crystal; symmetry; system; functional; remark; log10 of the solubility in I atoms per host atom (100 °C); log10 of the solubility in I atoms per host atom (400 °C); log10 of the solubility in I atoms per host atom (800 °C)
W; Im-3m; I–vacancy complex, vacancies in thermal equilibrium, I2 partial pressure of 1 bar, neglecting compound formation; RPBE on rescaled r²SCAN geometries; not checked against measurements; -75.4; -44.0; -29.3
Rh; Fm-3m; I interstitial defect, at 1 bar I2, assuming no compound formation; PBEsol on rescaled r²SCAN geometries; "not checked against measurements; the small cell strains the interstitial, raising its energy"; -121.5; -69.4; -45.1